First-principles data

MnHfO₃ (R3̄)
functional: r2SCAN+U
d(log moment)/d(log volume): 0.10
bulk modulus: 156 GPa